{"compound": "amorphous In-Zn mixed oxide with a molar In-to-Zn ratio of 1:1", "system": "O atom (bonded to 3 In and 1 Zn at 2.00 to 2.26 Å), melt-quench model no. 4, without defects", "method": "r2SCAN with semicore states", "remark": "such values missed their lab check; a learned potential made the glass", "¹⁷O NMR quadrupolar coupling parameter C_Q [MHz]": -1.22}
{"compound": "a-InGaZnO4 model prepared by cooling at 3 K/ps", "system": "O atom (bonded to 1 In, 2 Ga and 1 Zn; 3.50 Å from the defect) at interstitial H (charge -1; as a hydroxyl; nearest metals Ga at 2.3 Å, Zn at 2.5 Å, Zn at 2.6 Å, In at 3.0 Å and Zn at 3.1 Å)", "method": "r2SCAN", "remark": "such values missed their lab check; a learned potential made the glass; it may ionize in a larger cell; metals trap two of the electrons, and in HSE06 such forms are almost never as stable as charge +1; the sign means little, as η is near 1", "¹⁷O NMR quadrupolar coupling parameter C_Q [MHz]": -3.78, "η (EFG)": 0.90}
{"compound": "amorphous 4:2:3 indium-gallium-zinc oxide", "system": "O atom (bonded to 2 In, 1 Ga and 1 Zn; to 1 In, 1 Ga and 1 Zn without the defect; 2.61 Å from the defect) at an O vacancy holding two H (charge 0; as two H on metals; the missing O was bonded to 3 In and 1 Zn; nearest metals Zn at 2.1 Å, In at 2.2 Å, In at 2.3 Å, In at 2.5 Å and Zn at 3.1 Å)", "method": "HSE06 on r2SCAN geometries", "remark": "such values missed their lab check; a learned potential made the glass", "¹⁷O NMR quadrupolar coupling parameter C_Q [MHz]": 2.27}
{"compound": "amorphous In-Zn mixed oxide with a molar In-to-Zn ratio of 5:1", "system": "O atom (bonded to 4 In; to 3 In without the defect; 2.73 Å from the defect) at an O vacancy (charge 0; the missing O was bonded to 4 In; nearest metals In at 1.8 Å, In at 2.0 Å, In at 2.8 Å, In at 2.8 Å and In at 3.7 Å)", "method": "LAK on r2SCAN geometries", "remark": "such values missed their lab check; a learned potential made the glass; the structure isn't a minimum in HSE06; it may ionize in a larger cell; includes a lasting rearrangement of the glass; the sign means little, as η is near 1", "¹⁷O NMR quadrupolar coupling parameter C_Q [MHz]": 3.89}
{"compound": "amorphous In-Ga mixed oxide with a molar In-to-Ga ratio of 2:1", "system": "O atom (bonded to 1 In and 3 Ga at 1.96 to 2.28 Å), melt-quench model no. 1, without defects", "method": "LAK on r2SCAN geometries", "remark": "such values missed their lab check; a learned potential made the glass; the sign means little, as η is near 1", "¹⁷O NMR quadrupolar coupling parameter C_Q [MHz]": -1.78}
{"compound": "amorphous 3:1:1 indium-gallium-zinc oxide", "system": "O atom (bonded to 2 In and 1 Zn at 1.91 to 2.11 Å), melt-quench model no. 1, without defects", "method": "HSE06 on r2SCAN geometries", "remark": "such values missed their lab check; a learned potential made the glass", "¹⁷O NMR quadrupolar coupling parameter C_Q [MHz]": 5.23}
{"compound": "amorphous 1:1:2 indium-gallium-zinc oxide", "system": "O atom (bonded to 4 Zn; 2.79 Å from the defect) at an O vacancy holding one H (charge -1; as H on metal; the missing O was bonded to 1 In, 1 Ga and 2 Zn; nearest metals In at 1.7 Å, In at 2.1 Å, Zn at 2.2 Å, Ga at 2.7 Å and Zn at 3.2 Å)", "method": "HSE06 on r2SCAN geometries", "remark": "such values missed their lab check; a learned potential made the glass; metals trap two of the electrons, and in HSE06 such forms are almost never as stable as charge +1; includes a lasting rearrangement of the glass", "¹⁷O NMR quadrupolar coupling parameter C_Q [MHz]": -1.41}
{"compound": "amorphous In-Ga-Zn oxide (In:Ga:Zn = 3:1:2)", "system": "O atom (bonded to 3 In and 1 Zn at 1.92 to 2.28 Å), defect-free, quenched sample 1", "method": "r2SCAN with semicore states", "remark": "such values missed their lab check; a learned potential made the glass", "¹⁷O NMR quadrupolar coupling parameter C_Q [MHz]": -1.69}
{"compound": "amorphous 1:3:2 indium-gallium-zinc oxide", "system": "O atom (bonded to 2 In, 1 Ga and 1 Zn; to 2 In and 1 Ga without the defect; 3.23 Å from the defect) at interstitial H (charge -1; as a hydroxyl; nearest metals Zn at 2.4 Å, In at 2.7 Å, Ga at 2.7 Å, Zn at 2.7 Å and In at 2.8 Å)", "method": "LAK on r2SCAN geometries", "remark": "such values missed their lab check; a learned potential made the glass; metals trap two of the electrons, and in HSE06 such forms are almost never as stable as charge +1; includes a lasting rearrangement of the glass", "¹⁷O NMR quadrupolar coupling parameter C_Q [MHz]": 3.39}
{"compound": "amorphous 2:2:1 indium-gallium-zinc oxide", "system": "O atom (bonded to 3 In and 1 Zn; 3.79 Å from the defect) at interstitial H (charge +1; as a hydroxyl; nearest metals In at 2.4 Å, In at 2.6 Å, Ga at 2.7 Å, In at 3.1 Å and In at 3.3 Å)", "method": "LAK on r2SCAN geometries", "remark": "such values missed their lab check; a learned potential made the glass; includes a lasting rearrangement of the glass", "¹⁷O NMR quadrupolar coupling parameter C_Q [MHz]": -1.75}
{"compound": "amorphous Ga-Zn mixed oxide with a molar Ga-to-Zn ratio of 1:2", "system": "O atom (bonded to 3 Ga; 3.90 Å from the defect) at an O vacancy holding two H (charge +2; as one H on metal and a hydroxyl; the missing O was bonded to 1 Ga and 3 Zn; nearest metals Ga at 1.9 Å, Zn at 1.9 Å, Zn at 2.1 Å, Zn at 2.8 Å and Zn at 3.3 Å)", "method": "LAK on r2SCAN geometries", "remark": "such values missed their lab check; a learned potential made the glass", "¹⁷O NMR quadrupolar coupling parameter C_Q [MHz]": 4.33}
{"compound": "amorphous 2:3:1 indium-gallium-zinc oxide", "system": "O atom (bonded to 3 In at 2.05 to 2.13 Å), melt-quench model no. 2, without defects", "method": "r2SCAN with semicore states", "remark": "such values missed their lab check; a learned potential made the glass", "¹⁷O NMR quadrupolar coupling parameter C_Q [MHz]": -4.06}
{"compound": "Ga2O3 in the amorphous state", "system": "O atom (bonded to 2 Ga; 3.56 Å from the defect) at interstitial H (charge +1; as a hydroxyl; nearest metals Ga at 2.4 Å, Ga at 2.5 Å, Ga at 2.7 Å, Ga at 3.1 Å and Ga at 3.3 Å)", "method": "LAK on r2SCAN geometries", "remark": "such values missed their lab check; a learned potential made the glass; includes a lasting rearrangement of the glass", "¹⁷O NMR quadrupolar coupling parameter C_Q [MHz]": -5.57}
{"compound": "amorphous In-Ga-Zn oxide (In:Ga:Zn = 5:1:6)", "system": "O atom (bonded to 2 In and 1 Ga at 1.86 to 2.21 Å), defect-free, quenched sample 3", "method": "r2SCAN with semicore states", "remark": "such values missed their lab check; a learned potential made the glass", "¹⁷O NMR quadrupolar coupling parameter C_Q [MHz]": 2.79}
{"compound": "amorphous In-Zn oxide (In:Zn = 1:3)", "system": "O atom (bonded to 1 In and 4 Zn; 2.79 Å from the defect) at an O vacancy holding two H (charge 0; as two H on metals; the missing O was bonded to 1 In and 3 Zn; nearest metals Zn at 1.9 Å, Zn at 2.1 Å, Zn at 2.2 Å, In at 2.3 Å and Zn at 3.0 Å)", "method": "LAK on r2SCAN geometries", "remark": "such values missed their lab check; a learned potential made the glass; the sign means little, as η is near 1", "¹⁷O NMR quadrupolar coupling parameter C_Q [MHz]": 1.67}
{"compound": "amorphous 10:1:1 indium-gallium-zinc oxide", "system": "O atom (neighbours In at 2.16 Å (which has 6 O), In at 2.19 Å (5 O), In at 2.21 Å (5 O), In at 2.41 Å (6 O); 1.77 Å from the defect) at an O vacancy (charge +2; the missing O was bonded to 3 In; nearest metals In at 1.7 Å, In at 2.3 Å, In at 2.4 Å, In at 3.1 Å and In at 3.3 Å)", "method": "LAK on r2SCAN geometries", "remark": "such values missed their lab check; a learned potential made the glass; includes a lasting rearrangement of the glass", "¹⁷O NMR quadrupolar coupling parameter C_Q [MHz]": 2.51, "η (EFG)": 0.78}
{"compound": "amorphous In-Ga oxide (In:Ga = 3:1)", "system": "O atom (bonded to 2 In and 1 Ga; 2.89 Å from the defect) at an O vacancy holding two H (charge +2; as one H on metal and a hydroxyl; the missing O was bonded to 1 In and 2 Ga; nearest metals In at 1.8 Å, Ga at 1.8 Å, Ga at 2.7 Å, Ga at 2.9 Å and Ga at 3.5 Å)", "method": "r2SCAN", "remark": "such values missed their lab check; a learned potential made the glass", "¹⁷O NMR quadrupolar coupling parameter C_Q [MHz]": -5.13, "η (EFG)": 0.41}
{"compound": "amorphous 1:2:1 indium-gallium-zinc oxide", "system": "O atom (bonded to 2 Ga and 1 Zn at 1.82 to 2.00 Å), melt-quench model no. 2, without defects", "method": "HSE06 on r2SCAN geometries", "remark": "such values missed their lab check; a learned potential made the glass", "¹⁷O NMR quadrupolar coupling parameter C_Q [MHz]": -4.20}
{"compound": "amorphous 2:1:1 indium-gallium-zinc oxide", "system": "O atom (of a hydroxyl; neighbours In at 2.10 Å (which has 5 O), In at 2.17 Å (5 O), In at 2.27 Å (6 O); H at 0.997 Å; 1.0 Å from the defect) at interstitial H (charge +1; as a hydroxyl; nearest metals In at 2.4 Å, In at 2.5 Å, Ga at 2.6 Å, In at 2.8 Å and In at 3.0 Å)", "method": "HSE06 on r2SCAN geometries", "remark": "such values missed their lab check; a learned potential made the glass", "¹⁷O NMR quadrupolar coupling parameter C_Q [MHz]": -4.80, "η (EFG)": 0.85}
{"compound": "amorphous In-Ga-Zn oxide (In:Ga:Zn = 1:4:1)", "system": "O atom (bonded to 4 Ga; to 3 Ga without the defect; 3.33 Å from the defect) at interstitial H (charge -1; as a hydroxyl; nearest metals Ga at 2.4 Å, Ga at 2.4 Å, Ga at 2.4 Å, Ga at 2.5 Å and Ga at 2.8 Å)", "method": "r2SCAN", "remark": "such values missed their lab check; a learned potential made the glass; it may ionize in a larger cell; metals trap two of the electrons, and in HSE06 such forms are almost never as stable as charge +1", "¹⁷O NMR quadrupolar coupling parameter C_Q [MHz]": 3.92, "η (EFG)": 0.46}
{"compound": "amorphous 4:1:1 indium-gallium-zinc oxide", "system": "O atom (bonded to 1 In, 2 Ga and 1 Zn; 3.65 Å from the defect) at interstitial H (charge +1; as a hydroxyl; nearest metals In at 2.3 Å, In at 2.6 Å, Zn at 2.6 Å, In at 2.6 Å and In at 2.8 Å)", "method": "r2SCAN", "remark": "such values missed their lab check; a learned potential made the glass", "¹⁷O NMR quadrupolar coupling parameter C_Q [MHz]": 3.43, "η (EFG)": 0.76}
{"compound": "amorphous Ga-Zn mixed oxide with a molar Ga-to-Zn ratio of 1:5", "system": "O atom (bonded to 1 Ga and 2 Zn; 2.70 Å from the defect) at interstitial H (charge -1; as H on metal; nearest metals Zn at 1.7 Å, Zn at 2.0 Å, Zn at 2.2 Å, Zn at 3.0 Å and Ga at 3.2 Å)", "method": "r2SCAN", "remark": "such values missed their lab check; a learned potential made the glass; usually not the lowest form at this charge", "¹⁷O NMR quadrupolar coupling parameter C_Q [MHz]": 4.84, "η (EFG)": 0.50}
{"compound": "amorphous 1:1:4 indium-gallium-zinc oxide", "system": "O atom (bonded to 4 Zn; 3.55 Å from the defect) at an O vacancy holding two H (charge +2; as one H on metal and a hydroxyl; the missing O was bonded to 4 Zn; nearest metals Zn at 2.0 Å, Zn at 2.3 Å, Zn at 2.3 Å, Zn at 2.3 Å and Zn at 3.5 Å)", "method": "HSE06 on r2SCAN geometries", "remark": "such values missed their lab check; a learned potential made the glass", "¹⁷O NMR quadrupolar coupling parameter C_Q [MHz]": 0.78}
{"compound": "amorphous 1:3:6 indium-gallium-zinc oxide", "system": "O atom (bonded to 1 Ga and 3 Zn at 1.92 to 2.11 Å), melt-quench model no. 2, without defects", "method": "LAK on r2SCAN geometries", "remark": "such values missed their lab check; a learned potential made the glass", "¹⁷O NMR quadrupolar coupling parameter C_Q [MHz]": 3.31}